## otherwise clean Si(001)-2×1 at ε∥ = −3.0%, reaction SiH3* → SiH2* + H* (decomposition of an adsorbed fragment; the group's H moves to a surface Si atom that is three or more bonds from its site, and its Si atom bonds to a surface Si atom that is two bonds from its site) at the two atoms of one dimer (Si-SiH3 and Si-H), lateral cell area of 2.22 nm²
transition-state theory on HSE06-D3(BJ)//r²SCAN+rVV10 results
remark: r2SCAN+rVV10 missed its lab check on barriers; a state with two lone dangling bonds may have a lower, spin-polarized form
log k (base 10, s⁻¹), 400 °C: 3.6
log k (base 10, s⁻¹), 600 °C: 5.5
log k (base 10, s⁻¹), 800 °C: 6.7
log k (base 10, s⁻¹), 1000 °C: 7.5

## Ge(110) with a monolayer of H (one on each outermost Ge atom), etch step (*Ge)(*GeH)2GeH + H2O(g) + H2O(g) → (*GeH)2GeH(OH) + *GeH + H2O(g) (H2O breaking the Ge-Ge back bond, with a second H2O as the proton's relay), 1.36 nm² slab model
transition-state theory on r²SCAN+rVV10 results
remark: this method missed its lab check on barriers
base-10 logarithm of the first-order rate constant in s⁻¹ for reaction of the adsorbed reactant at 25 °C: -17.3
base-10 logarithm of the first-order rate constant in s⁻¹ for reaction of the adsorbed reactant at 250 °C: -6.1
base-10 logarithm of the first-order rate constant in s⁻¹ for reaction of the adsorbed reactant at 600 °C: -0.1

## (0001) surface of rhenium carrying 3.8 F per nm² on the terrace, etch step *ReF + *F → ReF2(g) (the Re is an adatom, and takes F from the terrace), A = 1.05 nm² per surface cell
transition-state theory on rev-vdW-DF2//r²SCAN+rVV10 results
remark: not checked against measurements; the products lie above the transition state
base-10 logarithm of the rate constant over the barrier, in s⁻¹, at 25 °C: 4.4
base-10 logarithm of the rate constant over the barrier, in s⁻¹, at 250 °C: 8.1
base-10 logarithm of the rate constant over the barrier, in s⁻¹, at 600 °C: 10.0

## otherwise H-passivated Si(001)-2×1 surface, reaction SiH3CH3(g) → SiH3* + CH3* (dissociative adsorption; SiH3 goes to the Ge atom and CH3 to the Si atom) at neighbouring atoms of two dimers in one row (bare Si and bare Ge), lateral cell area of 2.36 nm²
transition-state theory on r²SCAN+rVV10 results
remark: this method missed its lab check on barriers
log₁₀ of the first-order rate constant for reaction from the adsorbed state, in s⁻¹, at 800 °C: 7.1
log₁₀ of the first-order rate constant for reaction from the adsorbed state, in s⁻¹, at 1000 °C: 7.9

## β-Si3N4(0001) with NH2 at 6.0 × 10¹⁴ cm⁻² and NH at 6.0 × 10¹⁴ cm⁻², reaction N-H* + AlMe2(OiPr) → N-AlMe2* + iPrOH (first ligand exchange), lateral cell size 1.50 nm²
transition-state theory on r²SCAN+rVV10 results
remark: this method missed its lab check on barriers; the products lie above the transition state
log10 of the first-order rate constant in s⁻¹ for barrier crossing from the adsorbed state at 100 °C: -1.1
log10 of the first-order rate constant in s⁻¹ for barrier crossing from the adsorbed state at 200 °C: 1.8
log10 of the first-order rate constant in s⁻¹ for barrier crossing from the adsorbed state at 300 °C: 3.7
log10 of the first-order rate constant in s⁻¹ for barrier crossing from the adsorbed state at 400 °C: 5.1

## amorphous HfO2 film surface carrying 6.7 fluorine atoms per nm², ligand transfer F* + Si(CH3)4 → CH3* + SiF(CH3)3, which hands CH3 to a top Hf atom (originally bonded to 5 F and 1 O), A = 1.19 nm² per surface cell
transition-state theory on r²SCAN+rVV10 results
remark: this method missed its lab check on barriers; one patch of a glass that a learned potential made; the surface is metastable, as it has a lower form
log10 of the first-order rate constant in s⁻¹ for reaction of the adsorbed reactant at 150 °C: -11.3
log10 of the first-order rate constant in s⁻¹ for reaction of the adsorbed reactant at 250 °C: -6.9
log10 of the first-order rate constant in s⁻¹ for reaction of the adsorbed reactant at 350 °C: -3.9

## hydroxylated monoclinic ZrO2(-111), with 4.5 bridging OH per nm², reaction O-Hf(NMe2)3* + H2O → O-Hf(NMe2)2(OH)* + HNMe2 (co-reactant's ligand exchange; following O-H* + Hf(NMe2)4 → O-Hf(NMe2)3* + HNMe2; the grafted Hf is bonded to two O of the surface), 1.33 nm² cell
transition-state theory on RPBE//r²SCAN+rVV10 results
remark: r2SCAN+rVV10 missed its lab check on barriers; the barrier may be largely the molecule's release from another site
log₁₀ of the first-order rate constant for reaction from the adsorbed state, in s⁻¹, at 400 °C: 5.0

## (0001) surface of ruthenium carrying 6.0 Cl per nm² on the terrace, etch step *RuOCl + *Cl → RuOCl2(g) (the Ru is an adatom, and takes Cl from the terrace), A = 1.01 nm² per surface cell
transition-state theory on rev-vdW-DF2//r²SCAN+rVV10 results
remark: not checked against measurements; a higher saddle may lie on the way; its electronic state is in doubt; the products lie above the transition state; the saddle may be that of another motion
base-10 logarithm of the rate constant over the barrier, in s⁻¹, at 25 °C: 7.8
base-10 logarithm of the rate constant over the barrier, in s⁻¹, at 250 °C: 9.6
base-10 logarithm of the rate constant over the barrier, in s⁻¹, at 600 °C: 10.6

## clean Si0.75Ge0.25(001)-2×1, strained to the lattice of Si (−1.0%), reaction AsH3(g) → AsH2* + H* (dissociative adsorption) at the two atoms of one dimer (bare Si and bare Si), 2.36 nm² cell
transition-state theory on RPBE//r²SCAN+rVV10 results
remark: r2SCAN+rVV10 missed its lab check on barriers; one random arrangement of the alloy
log₁₀ of the first-order rate constant for reaction from the adsorbed state, in s⁻¹, at 800 °C: 10.1
log₁₀ of the first-order rate constant for reaction from the adsorbed state, in s⁻¹, at 1000 °C: 10.5

## bare anatase TiO2(101), reaction Hf(NMe2)3* → Hf(NMe2)2* + NMe2* (further dissociation; following Hf(NMe2)4 → Hf(NMe2)3* + NMe2*; the grafted Hf is bonded to three O of the surface), 1.16 nm² cell
transition-state theory on r²SCAN+rVV10 results
remark: not checked against measurements
log k (base 10, s⁻¹), 100 °C: -21.2
log k (base 10, s⁻¹), 200 °C: -14.0
log k (base 10, s⁻¹), 300 °C: -9.3
log k (base 10, s⁻¹), 400 °C: -6.0

## otherwise clean GaAs(111)A-2×2, reaction CH3* + H* → CH4(g) (recombinative desorption) at two bonded surface atoms (Ga-CH3 and As-H), lateral cell area of 1.66 nm²
transition-state theory on r²SCAN+rVV10 results
remark: this method missed its lab check on barriers; a higher saddle may lie on the way
log k (base 10, s⁻¹), 400 °C: 2.3
log k (base 10, s⁻¹), 550 °C: 4.3
log k (base 10, s⁻¹), 700 °C: 5.6

## amorphous SiO2 surface with an OH density of 4.1 nm⁻², etch step (*O)2SiF2 + HF(g) + H2O(g) → (*O)SiF3 + *OH + H2O(g) (HF breaking the Si-O back bond, with H2O as the proton's relay), initial first coordination shell of one Si: F at 1.58, 1.58 Å and O at 1.59, 1.61 Å, in-plane cell area 1.45 nm²
transition-state theory on ωB97M-V//r²SCAN+rVV10 with a CCSD(T) cluster correction results
remark: r2SCAN+rVV10 missed its lab check on barriers; one patch of a glass that a learned potential made; one site of one small amorphous model; the products lie above the transition state; the reference surface relaxed to a lower form; the surface is metastable, as it has a lower form
log10 of the first-order rate constant in s⁻¹ for reaction of the adsorbed reactant at 25 °C: -1.9
log10 of the first-order rate constant in s⁻¹ for reaction of the adsorbed reactant at 250 °C: 3.7
log10 of the first-order rate constant in s⁻¹ for reaction of the adsorbed reactant at 600 °C: 6.6